Q: What does r2SCAN+rVV10//rev-vdW-DF2 give for the dissociation of adsorbed CNH into adsorbed CN and H on the Si/Ti-terminated Ti5Si3(0001) surface (remark: the same calculation in rev-vdW-DF2 missed its lab check; run without spin, with rev-vdW-DF2's change with spin added; the program warned about an electronic state; an adsorbed atom has sunk below the surface)?
A: The activation barrier from the adsorbed reactant is 0.02 eV.

Task: estimate the harmonic transition-state theory on RPBE//rev-vdW-DF2 result for Al(CH3)2Cl* → Al(CH3)2* + Cl* on Al/Rh-terminated RhAl(110) with 5.9 Cl/nm² preadsorbed (slab area 1.01 × 10⁻¹⁴ cm² per cell) (remark: the layer rearranges into a higher form than its reference, and a lower one may exist; an adsorbed state may be short-lived; only an estimate, as no saddle converged; may be too fast, as any rise to the separated fragments isn't counted; the reactant is unbound in this method, so this means little).
Answer: log10 of the forward rate constant in s⁻¹ (200 °C) 6.7, log10 of the forward rate constant in s⁻¹ (300 °C) 7.9 and log10 of the forward rate constant in s⁻¹ (400 °C) 8.7

Task: estimate the ωB97X-D3(BJ) result for the gas-phase oxidative addition MoHCp(CO)2 + N2H4 → MoH(NH2)2Cp(CO)2.
Answer: reaction entropy at 298 K and 1 bar -165.6 J/(mol K) and zero-point contribution to the reaction enthalpy -2.0 kJ/mol

Q: What does LDA + Kubo-Greenwood on PBEsol geometries give for randomly placed Ta atoms on Al sites in NiAl (Pm-3m) (11.8 per 100 lattice sites, or 24% of the Al sites, begun with parallel moments, atoms at rest, averaged over directions)?
A: The residual resistivity of one spin channel alone (spin parallel to the starting moments) is 220 μΩ cm and the residual resistivity of one spin channel alone (spin antiparallel to the starting moments) is 220 μΩ cm.

Task: estimate the HSE06 at r2SCAN's lattice result for a defect pair of substitutional nitrogen on the phosphorus site and substitutional silicon on the gallium site in cubic gallium phosphide (charge -1, Cs symmetry, local vibrational mode: the highest of 8, shared by the defect's N and Si).
Answer: harmonic wavenumber (64-site cell, one k-point) 829 cm-1

Task: estimate the r2SCAN on HSE06 geometries result for a defect pair of substitutional fluorine on the oxygen site and substitutional fluorine on the oxygen site in monoclinic zirconia (charge +1, spin 1/2, on the O site with 3 Zr at a mean 2.09 Å and the O site with 3 Zr at a mean 2.09 Å, about C1 symmetry, nucleus: F with 3 Zr at 2.15 to 2.29 Å, part of the defect, 2.21 Å from the atom with the most spin).
Answer: net spin on the atom (in its Voronoi cell) 0.041 electrons

Task: estimate the DFT-HSE06 result for a defect pair of substitutional calcium on the gallium site and substitutional lithium on the gallium site in β-gallium oxide (charge -2, spin 1/2, on the Ga site with 4 O at a mean 1.84 Å and the Ga site with 6 O at a mean 2.00 Å, about C1 symmetry, nucleus: Ca with 6 O at 2.15 to 2.36 Å, part of the defect, 2.28 Å from the atom with the most spin) (remark: the isotropic part lacks core polarization).
Answer: principal ⁴³Ca hyperfine value (smallest in size) 3.50 MHz, principal ⁴³Ca hyperfine value (middle in size) 3.74 MHz and principal ⁴³Ca hyperfine value (largest in size) 4.04 MHz

Task: estimate the r2SCAN with half a core hole result for an O atom (of a hydroxyl; neighbours Zn at 1.98 Å (which has 4 O), Zn at 2.02 Å (4 O), Zn at 2.03 Å (4 O); H at 1.008 Å; 1.01 Å from the defect) at interstitial H (charge +1; as a hydroxyl; nearest metals Zn at 2.4 Å, Zn at 2.5 Å, Zn at 2.5 Å, Zn at 2.6 Å and Zn at 2.6 Å) in amorphous Ga-Zn oxide (Ga:Zn = 1:5) (remark: such values missed their lab check; a learned potential made the glass).
Answer: shift of the onset of the O K-edge absorption (relative to the same atom without the defect) 2.37 eV and shift of the centroid of the O K-edge absorption (relative to the same atom without the defect) 1.44 eV

Q: What does rev-vdW-DF2 with HSE06 band edges give for substitutional cerium on the aluminum site in ordered Ga0.125Al0.875N (Cm, No. 8) (ordered alloy, Wyckoff 4b, NN: 4 N, d_avg = 1.89 Å, Δμ_i = 0 vs. pure elements) (remark: not converged with the cell's size; not checked against measurements)?
A: The formation energy with Fermi level in mid gap is 2.98 eV and the most stable charge with Fermi level in mid gap is 1 e.

Task: estimate the DFT-r2SCAN result for an O atom (bonded to 2 Ga and 1 Zn; 3.55 Å from the defect) at interstitial H (charge +1; as a hydroxyl; nearest metals Ga at 2.3 Å, Zn at 2.4 Å, Zn at 2.5 Å, Zn at 2.7 Å and Ga at 2.9 Å) in amorphous In-Ga-Zn-O (In:Ga:Zn = 1:3:2) (remark: such values missed their lab check; a learned potential made the glass; includes a lasting rearrangement of the glass).
Answer: quadrupole coupling C_Q of ¹⁷O 5.74 MHz and field-gradient asymmetry η 0.35

Q: What does DFT-r2SCAN give for an O atom (bonded to 4 In; to 3 In without the defect; 3.18 Å from the defect) at an O vacancy (charge 0; the missing O was bonded to 2 In and 1 Ga; nearest metals Ga at 1.5 Å, In at 1.6 Å, In at 2.3 Å, In at 3.2 Å and In at 3.5 Å) in amorphous In-Ga-Zn-O (In:Ga:Zn = 10:1:1) (remark: such values missed their lab check; a learned potential made the glass)?
A: The quadrupole coupling C_Q of ¹⁷O is 2.18 MHz and the field-gradient asymmetry η is 0.46.

Task: estimate the rev-vdW-DF2//r2SCAN+rVV10 result for the reaction O-H* + Sn(tBu)(NMe2)3 → O-Sn(tBu)(NMe2)2* + HNMe2 (first ligand exchange) on hydroxylated α-Al2O3(0001), with 15.3 bridging OH per nm² (1.37 nm² cell) (remark: not checked against measurements; includes a rearrangement after desorption; other bonds change too).
Answer: desorption energy of the gaseous product -0.85 eV

Q: What does LAK on r2SCAN geometries give for an O atom (bonded to 3 Ga at 1.86 to 1.91 Å) in a-In-Ga-O (cation ratio In:Ga = 1:5) (melt-quench model no. 6, without defects) (remark: such values missed their lab check; a learned potential made the glass)?
A: The quadrupole coupling C_Q of ¹⁷O is 6.84 MHz.

Q: What does LAK on r2SCAN geometries give for InGaZnO4 (R3m) with W on 4% of the Zn sites (4.9×10²⁰ cm⁻³) (crystal with Ga and Zn in separate layers, periodic array of neutral dopants, at the undoped r2SCAN lattice, site symmetry 3m, no spin-orbit coupling) (remark: not checked against measurements)?
A: The mean energy of the lowest majority-spin W d level in the conduction band (above the valence band edge) is 1.99 eV, the bottom of the lowest majority-spin W d level in the conduction band (above the valence band edge) is 1.99 eV, the top of the lowest majority-spin W d level in the conduction band (above the valence band edge) is 1.99 eV, the filling of the lowest majority-spin W d level in the conduction band is 100 % and the share on W of the lowest majority-spin W d level in the conduction band is 71 %.

Q: What does PBEsol (partly with r2SCAN force constants) + T-matrix and Boltzmann transport give for substitutional sulfur on the antimony site in B3 aluminum antimonide (1E20 defects/cc, defect charge +1, free-carrier scattering off) (remark: the same calculation in r2SCAN missed its lab check on dopants that give free carriers; the defect's scattering is probably a little low)?
A: The lattice thermal conductivity at 300 K (free paths limited by boundaries to 20 nm) is 3.78 W/(m K), the lattice thermal conductivity at 300 K (free paths limited by boundaries to 100 nm) is 7.61 W/(m K) and the lattice thermal conductivity at 300 K (free paths limited by boundaries to 1000 nm) is 15.3 W/(m K).

Q: What does DFT-r2SCAN give for a Zn atom (bonded to 4 O; 2.05 Å from the defect) at an O vacancy (charge +2; the missing O was bonded to 2 Ga and 1 Zn; nearest metals Ga at 1.9 Å, Ga at 2.0 Å, Zn at 2.0 Å, Zn at 3.2 Å and Ga at 3.3 Å) in a-Ga-Zn-O (cation ratio Ga:Zn = 2:1) (remark: not checked against measurements; a learned potential made the glass; includes a lasting rearrangement of the glass; without the cell's charged background, about 0.2 eV higher per unit of positive charge; with the core hole its sign may differ)?
A: The initial-state Zn 1s binding-energy shift (relative to its element's mean in the defect-free film) is -0.09 eV and the initial-state Zn 1s binding-energy shift (relative to the same atom without the defect) is 0.30 eV.

Task: estimate the HSE06 on r2SCAN geometries result for an O atom (bonded to 3 Ga; 2.69 Å from the defect) at an O vacancy holding one H (charge -1; as H on metal; the missing O was bonded to 3 Ga; nearest metals Ga at 1.6 Å, Ga at 2.1 Å, Ga at 2.2 Å, Zn at 3.2 Å and Ga at 3.6 Å) in a-Ga-Zn-O (cation ratio Ga:Zn = 5:1) (remark: such values missed their lab check; a learned potential made the glass; metals trap two of the electrons).
Answer: quadrupole coupling C_Q of ¹⁷O 6.37 MHz

Q: What does DD-PBE0 on HSE06 geometries give for Sc on Hf's site next to Sc on Hf's site in monoclinic HfO2 (P21/c) (charge -1, spin 1/2, about C1 symmetry, nucleus: O with 2 Hf at 2.01 to 2.03 Å and 1 Sc at 2.15 Å, 2.77 Å from the atom with the most spin) (remark: this charge is never the stable one)?
A: The isotropic ¹⁷O hyperfine coupling a is -2.58 MHz, the axial ¹⁷O hyperfine coupling b (A∥ = a + 2b) is -4.00 MHz, the quadrupole coupling eQVzz/h of ¹⁷O is 0.72 MHz and the net spin on the atom (in its Voronoi cell) is 0.021 electrons.

Q: What does PBEsol (partly with r2SCAN force constants) + T-matrix and Boltzmann transport give for the iron interstitial in tetragonal rutile tin dioxide (defect conc. 1E20/cm3, q = +2, 4 unpaired e⁻, excl. free-carrier scattering) (remark: the same calculation in r2SCAN missed its lab check on dopants that give free carriers; the defect's scattering is probably a little low; leaves out scattering by the defect's spin or reorientation)?
A: The mean phonon-defect scattering rate (1.5 THz) is 4.1 ns⁻¹, the mean phonon-defect scattering rate (2 THz) is 21 ns⁻¹, the mean phonon-defect scattering rate (3 THz) is 100 ns⁻¹, the mean phonon-defect scattering rate (4 THz) is 120 ns⁻¹, the mean phonon-defect scattering rate (6 THz) is 120 ns⁻¹ and the mean phonon-defect scattering rate (8 THz) is 160 ns⁻¹.

Task: estimate the ωB97M-V/SMD//B3LYP-D4 result for the Hf-O bond-breaking step in wet etching of HfO2 (modeled by the Hf(OH)3-OHf(OH)3 cluster) by liquid water (model with 6 extra explicit waters, bond hydrolysis in pure water) (remark: this method missed its lab check; includes the metal's uptake of water; the metal may hold too few waters; forms with a further bridge, which can be much lower, were left out).
Answer: electronic energy of the reactant complex relative to the separated reactants -202.1 kJ/mol, electronic energy of the transition state relative to the separated reactants (Hf-O breaks) -154.6 kJ/mol and electronic energy of the product complex relative to the separated reactants -165.9 kJ/mol

Q: What does DFT-r2SCAN give for a defect pair of substitutional aluminum on the gallium site and the oxygen self-interstitial in IGZO (InGaZnO4) (P2/m, No. 10) (Ga and Zn ordered in rows, charge -2, C1 symmetry, local vibrational mode: the 3rd highest of 3 found about its light atoms) (remark: the structure may be metastable in r2SCAN; may lie within the host's longitudinal optical band)?
A: The share of the mode's kinetic energy (on an O 1.85 Å from the defect's Al) is 0.37, the share of the mode's kinetic energy (on an O 1.82 Å from the defect's Al) is 0.22, the share of the mode's kinetic energy (on the defect's Al) is 0.10 and the share of the mode's kinetic energy (on an O 1.80 Å from the defect's Al) is 0.07.

Task: estimate the DFT-r2SCAN result for a defect pair of substitutional carbon on the sulfur site and substitutional carbon on the sulfur site in 2H-tungsten disulfide (P6_3/mmc, No. 194) (2H, exp. lattice constants, q = -2, D_3h defect symmetry).
Answer: bond length C-C (at the defect) 1.722 Å and net spin moment 0 μB

Task: estimate the optB86b-vdW on r2SCAN geometries result for substitutional rhenium on the molybdenum site in dimolybdenum carbide (Mo2C) (Pbcn, No. 60) (remark: not checked against measurements).
Answer: solution energy (against bulk Re and bulk Mo) 0.55 eV

Q: What does r2SCAN+rVV10//rev-vdW-DF2 give for the reaction Si2H6* + F* → SiH3SiH2* + HF* on Ru/Si-terminated CsCl-type RuSi(110) precovered with 12.3 F per nm² (slab area 0.97 × 10⁻¹⁴ cm² per cell) (remark: the same calculation in rev-vdW-DF2 missed its lab check on clean surfaces' barriers; the surface itself rearranges; the layer rearranges into a lower form than its reference; a pose with a barely broken bond is lower; an adsorbate has partly split; an adsorbed state may be short-lived; the layer has a lower arrangement that the search missed; may include a further rebuilding of the surface; only an estimate, as no saddle converged)?
A: The reverse activation barrier from the separately adsorbed products is 1.73 eV.